First-principles data

| Formula | System | Method | Remark | kt2 (electromechanical coupling) [%] |
|---|---|---|---|---|
| wurtzite ZnO containing 8.33 at.% calcium relative to total cations | (0001)-oriented film at +1% biaxial strain, single Zn$_{44}$Ca$_{4}$O$_{48}$ special quasirandom structure | DFT (LDA) | not checked against measurements | 14.3 |